Calculated properties

Task: estimate the r2SCAN on HSE06 geometries result for Mg on C's site next to Sn on C's site in C [Fd-3m] (charge -1, spin 1/2, about C1 symmetry, nucleus: C with 4 C at 1.45 to 1.55 Å, 4.37 Å from the atom with the most spin) (remark: in a test radical the isotropic part was over 25% off the all-electron value).
Answer: isotropic ¹³C hyperfine coupling a 20.2 MHz and axial ¹³C hyperfine coupling b (A∥ = a + 2b) 1.34 MHz